Calculated properties

Q: What does r2SCAN give for an O atom (neighbours Ga at 1.84 Å (which has 4 O), Ga at 1.89 Å (3 O), Ga at 2.13 Å (4 O); 2.36 Å from the defect) at an O vacancy holding one H (charge 0; as H on metal; the missing O was bonded to 3 Ga; nearest metals Ga at 1.6 Å, Ga at 1.9 Å, Ga at 2.3 Å, Ga at 3.4 Å and Ga at 3.6 Å) in amorphous InGaO_x (In/Ga = 1/5) (remark: not checked against measurements; a learned potential made the glass; this form is never the stable one in HSE06)?
A: The ¹⁷O isotropic hyperfine coupling constant is -44.9 MHz, the ¹⁷O hyperfine coupling Axx (smallest-magnitude principal value) is -32.9 MHz, the ¹⁷O hyperfine principal value (intermediate in magnitude) is -33.4 MHz and the ¹⁷O hyperfine principal value (largest in magnitude) is -68.5 MHz.

Q: What does r2SCAN+rVV10 give for the initially clean β-Si3N4(10-10) surface with 2 N replaced by 3 O at each of 0.8 sites per nm² (1.32 nm^2 surface supercell) (remark: a rebuilt layer, which a real surface needn't reach)?
A: The ΔE_vac vs. the unmodified surface (referenced to the potential deep in the slab) is -0.45 eV.